DFT results

At the vdW-DF-C09 level, rhombohedral Y<sub>2</sub>RuNi<sub>3</sub> [R-3m, no. 166] shows an E<sub>form</sub> of -0.42 eV per atom. At the TM level, rhombohedral Ba<sub>2</sub>PtGa [R3m, no. 160] (remark: doubtful: it includes the strain energy of another functional's geometry) shows an E<sub>form</sub> of -0.56 eV per atom. According to HSE, rhombohedral Cd<sub>4</sub>SnSSe<sub>4</sub> [R3m, no. 160] has an E<sub>form</sub> of -0.57 eV per atom. According to r²SCAN, monoclinic Mg<sub>2</sub>Nb<sub>2</sub>O<sub>7</sub> [C2/m, no. 12] has an E<sub>form</sub> of -2.99 eV per atom. According to r²SCAN, trigonal LaAgCdAs<sub>2</sub> [P3m1, no. 156] has an E<sub>form</sub> of -0.84 eV per atom. At the GGA-PBEsol level, trigonal TiSi<sub>2</sub>S<sub>6</sub> [P-31m, no. 162] shows an E<sub>form</sub> of -0.73 eV per atom. According to r²SCAN, trigonal HfPd<sub>2</sub>P<sub>2</sub> [P-3m1, no. 164] has an E<sub>form</sub> of -0.83 eV per atom. At the GGA-PBEsol level, tetragonal LiLa<sub>2</sub>AuO<sub>2</sub>Te<sub>2</sub> [P-4m2, no. 115] shows an E<sub>form</sub> of -2.10 eV per atom. At the PET-OMat-S (machine-learned potential) level, tetragonal La<sub>2</sub>ScCu [P4mm, no. 99] shows an E<sub>form</sub> of -0.06 eV per atom. According to MACE-MPA-0+D3(BJ) (machine-learned potential), RbCdIrBr5Cl [P1] has an E<sub>form</sub> of -1.07 eV per atom. According to GGA-PBEsol, monoclinic SnGe<sub>2</sub>Pb<sub>2</sub> [Cm, no. 8] has an E<sub>form</sub> of 0.21 eV per atom. At the TM level, monoclinic Y<sub>4</sub>Te<sub>3</sub>SeS<sub>3</sub> [C2, no. 5] shows an E<sub>form</sub> of -1.79 eV per atom. At the HSE level, tetragonal Mo<sub>3</sub>W<sub>2</sub>Ru [P4/mmm, no. 123] shows an E<sub>form</sub> of 0.13 eV per atom. At the SevenNet-0 (machine-learned potential) level, γ-Sr<sub>2</sub>GeSe<sub>4</sub> shows an E<sub>form</sub> of -1.32 eV per atom. According to r²SCAN, tetragonal MgZnSi<sub>2</sub>P<sub>4</sub> [I-4, no. 82] has an E<sub>form</sub> of -0.45 eV per atom. According to r²SCAN, orthorhombic Mg<sub>6</sub>La<sub>4</sub>LiAg [Fmm2, no. 42] has an E<sub>form</sub> of -0.11 eV per atom.